First-principles data

reaction of 1,5-COD* with O* forming cyclo[CCH₂CH₂CHCHCH₂CH₂CH]* and OH* at Ir(100), cod: 1,5-cyclooctadiene | harmonic transition-state theory on RPBE//rev-vdW-DF2 | log10 of the forward reaction rate per site in s⁻¹ at unit coverages and 200 °C 4.9 | log10 of the forward reaction rate per site in s⁻¹ at unit coverages and 300 °C 6.3 | log10 of the forward reaction rate per site in s⁻¹ at unit coverages and 400 °C 7.2 | log10 of the reverse rate constant in s⁻¹ at 300 °C, per site at unit coverages 5.0